DFT results

Au3Se2 (Cmm2), on the lattice of Cu3Se2
functional: GGA-PBEsol
density of states within about 0.2 eV of the Fermi energy: 0.459 states/eV per atom